RPBE on r2SCAN geometries run on Pt_W in a-W50Si20N30, mean over sites (remark: not checked against measurements; a learned potential made the glass; sites were chosen for an easy hop of the host's atom) finished: barrier to hop into a neighbouring W vacancy = 0.54 eV